First-principles data

[r2SCAN meta-GGA] B2 nickel monoaluminide [Pm-3m, #221], zinc atom occupying a nickel lattice site (remark: not checked against measurements): elastic dipole P, with P_ij = P δ_ij (positive for expansion of the host) = 5.2 eV